Compound, Space group, Case, Method, Remark, Computed band gap [eV]
Pu2Au2In, P4/mbm, -, HSE06, not the ground state, 0.00
NaMg2AlSeS3, Cm, "+2% biaxial strain in (010), no Poisson relaxation", CAM-B3LYP, -, 6.71